Crystal & Symmetry & System & Theory & Remark & Result \\
\hline
ordered AlAs0.5Sb0.5 & Pmn21, No. 31 & -4.5% uniaxial strain along [010] & GLLB-SC & doubtful & hole mass (harmonic mean over directions) 0.329 m_e \\
ordered Ta0.8Nb0.2C & R-3m, No. 166 & - & r2SCAN+rVV10 & - & density of states within about 0.2 eV of the Fermi level 0.334 states/eV per atom \\